Calculated properties

Task: estimate the r²SCAN result for Sc6CS3 in P21/c, monoclinic.
Answer: plasma energy 1.67 eV, root mean square (RMS) electron velocity on the Fermi surface 1.65 ×10⁵ m/s, ρλ 31.3 ×10⁻¹⁶ Ω m², lowest plasma frequency ωp 1.39 eV, largest principal value of ωp 1.92 eV and product of bulk resistivity and mean free path (ρ0λ) along the optimal axis 24.1 ×10⁻¹⁶ Ω m²

Task: estimate the r²SCAN result for CoAl12 in Im-3.
Answer: plasma energy 6.08 eV, root mean square (RMS) electron velocity on the Fermi surface 7.63 ×10⁵ m/s and ρλ 11.2 ×10⁻¹⁶ Ω m²

Q: What does r²SCAN give for Ca4Th3UN8 in R-3m, rhombohedral?
A: The plasma energy is 1.70 eV, the root mean square (RMS) electron velocity on the Fermi surface is 2.46 ×10⁵ m/s, the ρλ is 48.0 ×10⁻¹⁶ Ω m², the lowest plasma frequency ωp is 1.48 eV, the largest principal value of ωp is 2.07 eV and the product of bulk resistivity and mean free path (ρ0λ) along the optimal axis is 35.3 ×10⁻¹⁶ Ω m².

Task: estimate the r²SCAN result for Fe3Ni4Zn in Pmmm.
Answer: plasma energy 5.60 eV, root mean square (RMS) electron velocity on the Fermi surface 5.04 ×10⁵ m/s, ρλ 10.3 ×10⁻¹⁶ Ω m², lowest plasma frequency ωp 5.07 eV, largest principal value of ωp 6.29 eV and product of bulk resistivity and mean free path (ρ0λ) along the optimal axis 7.25 ×10⁻¹⁶ Ω m²